Calculated properties

At the rev-vdW-DF2 level, the band of the symmetric Si-H stretch of SiH2 bonded to Cl and O (one mode per cell) at the reacting site after the step O-SiMe3* + SiH2Cl2 → O-SiH2Cl* + SiMe3Cl (earlier: SiMe3(NMe2) binds at O-H and loses NMe2 as HNMe2) on α-cristobalite SiO2(101) with 4.9 single silanols per nm² (1.6 nm² cell) (remark: not checked against measurements; the product may have lower forms) shows an IR band intensity per simulation cell (electric field along the surface normal) of 18 km/mol.

According to HSE06, the molybdenum–fluorine complex (Mo_In–F_i) in bixbyite In2O3 [Ia-3, no. 206] (charge 0, spin 1, on the In site with 6 O at a mean 2.19 Å, about C1 symmetry, nucleus: In with 6 O at 2.13 to 2.22 Å, 3.35 Å from the atom with the most spin) (remark: rough, as it's sensitive to the k-mesh; the isotropic part lacks core polarization) has a principal ¹¹⁵In hyperfine coupling constant of smallest magnitude of 79.9 MHz, a principal ¹¹⁵In hyperfine coupling constant of intermediate magnitude of 80.0 MHz and a largest-magnitude principal value of the ¹¹⁵In hyperfine tensor of 83.5 MHz.

At the rev-vdW-DF2//r2SCAN+rVV10 level, the reaction Hf* + 4 F* + 2 Ga(NMe2)3(g) → Hf vacancy + HfF2(NMe2)2(g) + 2 GaF(NMe2)2(g) at a top Hf atom (originally bonded to 6 F; already out on the surface, 6.3 Å from its lattice site) on fluorine-terminated m-HfO2(-111) with a F surface density of 18.3 nm⁻² (in a rebuilt form of the surface, 1.31 nm² cell) (remark: r2SCAN+rVV10 missed its lab check on which materials etch; the surface has many rebuilt forms, and lower ones may exist; the surface is metastable, as it has a lower form) shows an overall reaction energy per removed atom of 2.79 eV.

According to r2SCAN on HSE06 geometries, Cu on B's site in BN [F-43m] (charge +1, spin 3/2, about Td symmetry, nucleus: B with 4 N at 1.55 to 1.56 Å, 5.13 Å from the atom with the most spin, mean of 12 alike) has a nuclear quadrupole coupling constant of ¹¹B of -0.08 MHz and a ∫(ρ↑ − ρ↓) dV over the atom's Voronoi cell of 0.003 electrons.

According to r2SCAN ΔSCF on HSE06 geometries, an O atom (bonded to 2 Si at 1.62 Å with an angle of 124°; 3.3 Å from the defect's centre; 2.2 Å into the amorphous SiO2 from the interface) at a Ge dangling bond (backed by two Si and one Ge) with added F (charge 0; 0.6 Å into the Si0.25Ge0.75 from the interface) in a stack of SiO2 on fully relaxed (001) Si0.25Ge0.75 (remark: atoms' shifts narrowly missed their lab check; one small model of the interface; the alloy is an ordered stand-in) has an EB(O 1s, with defect) − EB(O 1s, same atom without defect) of -0.21 eV.

According to r2SCAN on r2SCAN+rVV10 geometries, a surface O atom (bonded to H and Zr, and to Ti of the adsorbate; 0.9 Å above the adsorbate-free surface's top heavy atom) beside intact adsorbed TiCl4 on hydroxylated m-ZrO2(-111) slab with 4.5 bridge-bonded OH per nm² of surface (coverage 0.75 per nm²) (remark: a bond of the surface opens) has an initial-state Bader charge of O (no core hole) of -1.26 e and an O Bader charge (core-hole state, incl. hole charge) of -0.81 e.

At the HSE06 level, HfO2/GaAs(110) with As_Ga near the interface (7.1 Å into the GaAs from interface 2, the lower (110) face of GaAs against HfO2, at a site bonded to 4 As) (remark: one site in one model; one charge is only metastable; this method missed its lab check; includes rebonding) shows a mass-weighted distortion ΔQ (0/-2) of 13.1 amu^½ Å.

According to PBEsol on HSE06 geometries, Ga on As's site next to interstitial H in zinc-blende GaAs [F-43m] (charge 0, spin 1/2, about Cs symmetry, nucleus: Ga with 4 As at 2.45 to 2.46 Å, 6.08 Å from the atom with the most spin) has a ∫(ρ↑ − ρ↓) dV over the atom's Voronoi cell of 0.021 electrons.

According to PBE0-D3(BJ)/SMD//B3LYP-D4, In(OH)2(H2O)–PH2 + H3O⁺(aq) (In–P acid hydrolysis, InP cluster model) (1 further explicit water, etchant at 1 mol/L, hydrolysis) (remark: this method missed its lab check; includes the metal's uptake of water; the metal may hold too few waters; with so few waters the separated reactants lie too high, so the etchant seems too reactive) has a complexation free energy at 25 °C (reactant complex minus separated reactants) of -48.7 kJ mol⁻¹, a TS1 free energy relative to the separate reactants at 25 °C (2 H transfers) of 43.2 kJ mol⁻¹, a ΔG of INT relative to isolated reactants at 25 °C (bond uncleaved, no new non-water ligand on the metal) of -9.6 kJ mol⁻¹, a ΔG of TS2 vs. separated reactants (In–P cleavage, 25 °C) of 11.4 kJ mol⁻¹ and a Gibbs free energy of the product complex relative to the separated reactants at 25 °C of 5.5 kJ mol⁻¹.

At the RPBE on r2SCAN geometries level, an La atom occupying an W site in amorphous WSi2 (mean over sites) (remark: not checked against measurements; a learned potential made the glass) shows a substitution energy relative to bulk La and bulk W of 1.16 eV.

At the rev-vdW-DF2 level, H2 dissociation (H2* → 2 H*) on Rh(111) with 4.0 preadsorbed CHC per nm² (1.01 nm² cell) (remark: the surface itself rearranges) shows a H–H distance at the transition state (breaking bond) of 1.03 Å, a TS imaginary mode frequency with a frozen slab (absolute value) of 406 cm-1, a transition-state net Bader charge of the adsorbate of 0.00 e and a zero-point energy contribution to the forward activation barrier of -0.05 eV.

According to HSE06 on r2SCAN geometries, InAlP2 (P-4m2) at a substitutional Cd doping level of 1.4×10²¹/cm³ (12.5% of Al positions) (ordered alloy, periodic array of neutral dopants, at the undoped r2SCAN lattice, no spin-orbit coupling) (remark: not checked against measurements) has a free-hole density normalized to the dopant density (p/N_dop) of 1 and a calculated Eg (undoped host) of 2.266 eV.

According to optB88-vdW//rev-vdW-DF2, the reaction Al(MeCp)(CH3)2* → Al(MeCp)(CH3)* + CH3* on Al-terminated D023-ZrAl3(110) (remark: this method puts whole depositions too far uphill) has a reaction energy with each species adsorbed separately of -0.11 eV.

At the HSE06 on r2SCAN geometries level, an O atom (bonded to 1 In and 3 Zn; 3.67 Å from the defect) at interstitial H (charge -1; as H on metal; nearest metals In at 1.9 Å, In at 2.0 Å, In at 2.9 Å, Zn at 3.1 Å and Zn at 3.4 Å) in a-In-Zn-O (cation ratio In:Zn = 5:1) (remark: such values missed their lab check; a learned potential made the glass; usually not the lowest form at this charge) shows a NQCC C_Q for ¹⁷O of 2.01 MHz.

At the optB88-vdW//rev-vdW-DF2 level, NH2/Ir(111) precovered with hfac at a density of 1.9 nm⁻² (1.61 nm² cell, hfac: hexafluoroacetylacetonate) (remark: the same calculation in rev-vdW-DF2 missed its lab check on clean surfaces; the layer rearranges into a higher form than its reference, and a lower one may exist; the clean surface's cell may differ in width) shows a weakening of adsorption relative to the clean surface (positive if weaker) of -0.08 eV.

According to HSE06, iridium substituting for silicon (IrSi) in 4H-SiC (4H polytype, charge 0, spin 1/2, on the hexagonal site of Si, about Cs symmetry, nucleus: Si with 4 C at 1.88 to 1.89 Å, 3.11 Å from the atom with the most spin) has a ∫(ρ↑ − ρ↓) dV over the atom's Voronoi cell of 0.024 electrons, a s-orbital spin population in the atom's PAW sphere of 0.003 electrons, an integrated p spin density inside the atomic PAW sphere of 0.003 electrons and an atomic d spin population ρd (PAW sphere) of 0.004 electrons.

According to r2SCAN+rVV10, a surface F atom (bonded to Hf; 0.5 Å below the adsorbate-free surface's top heavy atom) beside reacted AlHMe2 (split into CH3Al (on F) and CH4 (with no bond to the surface)) on fluorinated monoclinic HfO2(-111), with 18.3 F per nm² (coverage 0.76 per nm²) (remark: the surface is metastable, as it has a lower form; other products may be lower) has a bond distance R(F–Hf) of 1.92 Å.

According to r2SCAN ΔSCF, a hydroxyl's O at interstitial H (charge -1; with two electrons trapped on metals) in a-Ga-Zn-O (cation ratio Ga:Zn = 1:2) (remark: a learned potential made the glass; some sites may ionize in a larger cell; some sites aren't minima in HSE06; most sites include a lasting rearrangement of the glass; most sites are probably less stable than at charge +1) has an O 1s XPS BE shift variability between sites (1 SD, n = 32) of 0.55 eV.

According to ωB97M-V/SMD//B3LYP-D4, the aqueous cleavage of the Si-Si bond of SiH(OSiH3)(SiH3)-SiH3 (a cluster model of silicon's native oxide) by HF2⁻ with NH4⁺ (3 further explicit waters, etchant at 1 mol/L, its parts already together, associative path) (remark: this method missed its lab check; B3LYP-D4 and ωB97M-V disagree, so the saddle may be misplaced) has a Gibbs free energy barrier at 25 °C (largest rise from the reactants or any preceding minimum) of 79.9 kJ mol⁻¹ and a per-bond log10 TST rate (rate in s⁻¹) for 1 M preassociated etchant at T = 25 °C of -1.2.

At the PBEsol level, an ordered alloy with Ta on 1 of 16 Ru sites in Ru [P63/mmc] (neutral Ru15Ta cell of symmetry P-6m2, in tension along [0001], other stresses relaxed) (remark: not checked against measurements; earlier instabilities weren't tested; the pure host has one before its peak) shows an ideal tensile strength (ITS, first local maximum in true stress) of 42.2 GPa, an engineering tensile strain at peak stress of 11.2 % and a relative change in ideal tensile strength (ITS) compared with the undoped material of -11.4 %.

According to RPBE//r2SCAN+rVV10, the ligand transfer F* + AlCl(CH3)2 → Cl* + AlF(CH3)2, which hands Cl to a top Zr atom (originally bonded to 6 F) on β-ZrF4(100) (1.54 nm² cell) (remark: r2SCAN+rVV10 missed its lab check on barriers; a higher saddle may lie on the way; a lower path may exist; a more strongly bound state lies off this path) has an overall activation energy with desorption included, taken as the largest climb from any state to a later one of 0.43 eV.

At the LDA level, B3-type ZnO with Ca at 16.7% cation-site occupancy (stress-free, one quasi-random Zn40Ca8O48 cell) (remark: not checked against measurements) shows a total energy difference with respect to the wurtzite phase of 28.4 meV per formula unit.

According to r2SCAN, GeTe [R3m, no. 160] (polar rhombohedral structure, in compression along [10-10], other stresses relaxed) (remark: past the first instability in r2SCAN; on a coarse k-mesh that may miss the band edges) has a bandgap at the r2SCAN peak stress of 0.00 eV.

At the DD-RSH-CAM level, nitrogen substituting for sulfur (NS) in Ge4Se3S [P-1, no. 2] (an ordered alloy) (remark: may be too deep; a lower state may be missing; this method missed its lab check) shows a (-/0) defect level above the top of the valence band of 0.17 eV and a (-/0) defect level below the bottom of the conduction band of 1.24 eV.